With PBEsol, we obtain for Nb_Ta at a ⟨100⟩-type edge dislocation in Ta (tantalum metal) in Im-3m (b = ⟨100⟩, line direction ⟨011⟩, slip plane (011), defect spacing of 9.3 Å along the line) (remark: the same calculation in r2SCAN missed its lab check) a binding energy to the dislocation (positive if they attract) of 0.08 eV.

With r2SCAN+rVV10//rev-vdW-DF2, we obtain for the reaction Zr(CH3O)(MeCp)(CH3)* → Zr(CH3O)(MeCp)* + CH3* on Al-terminated D023-ZrAl3(110) (remark: this method puts whole depositions too far uphill) a reaction energy (each species adsorbed separately) of -0.20 eV.